Simulation summary

| Crystal | Space group | System | Method | Remark | Result |
|---|---|---|---|---|---|
| zircon-type thulium vanadate | - | T/K = 600 | r2SCAN | - | lattice thermal conductivity 3.8 W m-1 K-1; lattice thermal conductivity κ_pure of isotopically pure material 3.8 W m-1 K-1; κ_lat (grain size 100 nm) 3.1 W m-1 K-1; lattice heat diffusivity 1.3 mm²/s; C_V/V 2.94 MJ/(m³ K); heat-capacity-weighted relative anharmonic linewidth (% of phonon frequency) 4.7 |
| ordered Mg₀.₅Hg₀.₅Se | R3m | electrons in the conduction band | HSE06+SOC | - | Seebeck coefficient (1e+18 cm⁻³ doping, 300 K) -207 μV K⁻¹; Seebeck coefficient (1e+19 cm⁻³ doping, 300 K) -69 μV K⁻¹ |
| Ce₄O₄S₃ | Pbam | T/K = 600 | r2SCAN | - | heat-carrier mean free path (median) 8.7 nm; median v_g of heat-carrying phonons 2.3 km s⁻¹; median lifetime of the phonons responsible for heat conduction 3.7 ps |
| AsLaOZn | R-3m | - | r2SCAN | - | vib. free energy (50 K) 35 meV per atom; vib. free energy (100 K) 32 meV per atom; vib. free energy (200 K) 14 meV per atom; vib. free energy (298 K) -14 meV per atom; vib. free energy (600 K) -142 meV per atom; vib. free energy (1000 K) -371 meV per atom |
| Ag₂BaO₄ | I4₁/a | - | r2SCAN | - | Ag RMS displacement per axis at 0 K 0.034 Å; Ba RMS displacement per axis at 0 K 0.037 Å; O RMS displacement per axis at 0 K 0.058 Å |
| α-silver gallium oxide | R-3m | electrons in the conduction band | r²SCAN+SOC | The undoped crystal's own electrons and holes change the coefficient by 10 μV/K or more up to 10¹⁸ per cm³ at 900 K, and the second set's often at heavier doping and lower temperature too. Those values hang on the gap, and on giving electrons and holes the same relaxation time. r2SCAN usually makes a gap too narrow. HSE06 gives these bands a gap of 2.01 eV | maximum PF/τ at room temperature 2.6 ×10¹⁰ W/(m K² s); maximum PF/τ at 600 K 7.4 ×10¹⁰ W/(m K² s); maximum PF/τ at 900 K 13 ×10¹⁰ W/(m K² s) |
| BaCu2(AsO4)2 | P21/c | at 300 K | r2SCAN | - | lattice thermal conductivity 1.3 W m-1 K-1; lattice thermal conductivity κ_pure of isotopically pure material 1.3 W m-1 K-1; κ_lat (grain size 100 nm) 1.2 W m-1 K-1; lattice heat diffusivity 0.59 mm²/s; C_V/V 2.23 MJ/(m³ K); heat-capacity-weighted relative anharmonic linewidth (% of phonon frequency) 4.1 |
| Ba2SnSe3F2 | Pnma | - | r²SCAN+rVV10 | - | formation energy relative to the convex hull 0.0 meV per atom; cohesion energy 4.66 eV atom⁻¹; density 5.48 g/cc; formation energy with SOC -2.431 eV atom⁻¹ |
| OTi₆ | P-31c | - | r2SCAN | - | electron-phonon coupling strength 0.48; percentage of the electron-phonon coupling constant λ from the three lowest branches 29 %; superconducting transition temperature 0.91 K; anisotropic superconducting transition temperature 1.6 K; McMillan T_c 1.1 K; superconducting transition temperature from the Allen–Dynes formula 1.1 K |
| silver indium tungstate (AgInW₂O₈) | C2/c | T/K = 300 | r2SCAN | - | lattice thermal conductivity 3.8 W m-1 K-1; lattice thermal conductivity κ_pure of isotopically pure material 3.8 W m-1 K-1; κ_lat (grain size 100 nm) 2.8 W m-1 K-1; lattice heat diffusivity 1.5 mm²/s; C_V/V 2.51 MJ/(m³ K); heat-capacity-weighted relative anharmonic linewidth (% of phonon frequency) 2.0 |
| InLaOP | R-3m | - | r2SCAN | - | static k value 19 |
| defect chalcopyrite cadmium gallium selenide | - | T/K = 300 | r²SCAN+rVV10 | - | a-axis lattice thermal conductivity of a single 100 nm grain 2.4 W m-1 K-1; lattice thermal conductivity along the b axis within a single 100 nm grain 2.4 W m-1 K-1; lattice thermal conductivity along the c axis within a single 100 nm grain 2.7 W m-1 K-1 |